First-principles data

## tetragonal Cr3Mn4 (I4/mmm), (001)-oriented surface, film thickness 9.7 Å
r²SCAN results
avg. NN distance r_NN: 2.322 Å
z_max − z_min of the slab's atomic positions: 8.067 Å
shortest interatomic distance d_min: 2.272 Å